First-principles data

MgCdSTe (11-20) surface (R3m), 8.6 Å thin film by PBEsol => surface energy 0.30 J/m²
Pt4Cu5Al (001) surface (P-1), 11.5 Å thin film by r2SCAN => density of states within about 0.2 eV of the Fermi level 0.370 states/eV per atom